Within DFT (r2SCAN), TaNbOs in I4mm, No. 107 is found to have an E_f of -0.3 eV atom⁻¹.
Within DFT (r2SCAN), K2PbF6 in P-3m1 is found to have an E_f of -2.6 eV atom⁻¹.
Within r²SCAN+rVV10, BaCdO2 in P3_121, No. 152 is found to have an E_f of -2.0 eV atom⁻¹.
Within hybrid DFT (HSE06), Lu2O2(SeO3) in P2_1/c, No. 14 is found to have an E_f of -2.6 eV atom⁻¹.
KSnN in P6_3mc, No. 186 was studied in r²SCANh, where its E_f equals -0.1 eV atom⁻¹.
Ba7Ga2Sb6 in R3 was studied in DFT (r2SCAN), where its E_f equals -1.2 eV atom⁻¹.
Ba2IBrF2 in P4/nmm was studied in DFT (r2SCAN), where its E_f equals -3.3 eV atom⁻¹.
Within DFT (r2SCAN), NpVB4 in P6/mmm, No. 191 is found to have an E_f of -0.7 eV atom⁻¹.
Within DFT (PBE), Li2ZnAl in F-43m, No. 216 is found to have an E_f of -0.2 eV atom⁻¹.
BaRu2O4 in P2_1/m, No. 11 (nonmagnetic calculation) was studied in DFT (r2SCAN), where its E_f equals -1.5 eV atom⁻¹.
SrCaAsCl in R-3m, No. 166 was studied in r²SCAN+rVV10, where its E_f equals -2.0 eV atom⁻¹.
CrWCl6 in Cm, No. 8 was studied in DFT (r2SCAN), where its E_f equals -1.2 eV atom⁻¹.
Ca3SiN in Pm-3m was studied in DFT (r2SCAN), where its E_f equals -0.8 eV atom⁻¹.
Mg5TeO6(TeO3)2 in P3, No. 143 was studied in r²SCAN+rVV10, where its E_f equals -2.1 eV atom⁻¹.
Within r²SCAN+U, Fe3O3(OH)2 in P2_1/m, No. 11 is found to have an E_f of -1.4 eV atom⁻¹.
Within DFT (r2SCAN), PdBi in P63/mmc is found to have an E_f of -0.3 eV atom⁻¹.
Ba3Zr2O5(O2)2 in Immm, No. 71 was studied in r²SCAN+rVV10, where its E_f equals -3.0 eV atom⁻¹.
Mg5Mn2O7 in I4/mmm, No. 139 was studied in DFT (r2SCAN), where its E_f equals -2.6 eV atom⁻¹.
Fe5Sn in F-43m was studied in DFT (r2SCAN), where its E_f equals 0.1 eV atom⁻¹.
As measured, CrAsO4 (phase not stated) has a formation enthalpy of -1.8347 eV/atom (298.15 K). Within r²SCAN+U+rVV10, CrAsO4 in Cmmm, No. 65 is found to have an E_f of -1.8 eV atom⁻¹.
Within r²SCAN+U, Ac2AlTiO6 in R-3, No. 148 is found to have an E_f of -3.6 eV atom⁻¹.
Within DFT (PBE), KMn2F7 in C2/c, No. 15 is found to have an E_f of -2.6 eV atom⁻¹.
As measured, Pt3Si (phase not stated) has a formation enthalpy of -211 kJ/mol (298 K). Within DFT (r2SCAN), Pt3Si in C2/m, No. 12 is found to have an E_f of -0.5 eV atom⁻¹.
Within DFT (r2SCAN), K3AgNiO3 in I4mm, No. 107 is found to have an E_f of -1.1 eV atom⁻¹.
SrPdPF in P4/nmm, No. 129 was studied in DFT (PBE), where its E_f equals -1.9 eV atom⁻¹.
ZrBe13 in Fm-3c, No. 226 was studied in r²SCAN+rVV10, where its E_f equals -0.2 eV atom⁻¹.
Within DFT (PBE), Pb3SiO5 in P2_1, No. 4 is found to have an E_f of -1.7 eV atom⁻¹.
high-temperature hexagonal CsCuCl3 was studied in DFT (PBE), where its E_f equals -1.1 eV atom⁻¹.
Within DFT (r2SCAN), Eu3S2F4 in I4/mmm, No. 139 is found to have an E_f of -3.4 eV atom⁻¹.
YAuSi in P6_3mc, No. 186 was studied in DFT (PBE), where its E_f equals -0.8 eV atom⁻¹.
YPdAgGe2 in I-4m2 was studied in DFT (r2SCAN), where its E_f equals -0.6 eV atom⁻¹.
Within r²SCAN+U, Li7Co4O12 in C2, No. 5 is found to have an E_f of -1.5 eV atom⁻¹.